{"compound": "CdI2-type SiS₂", "system": "under uniaxial strain of +1% in the [112̄0] direction, other dimensions fixed", "method": "ωB97X", "calculated E_gap [eV]": 6.80}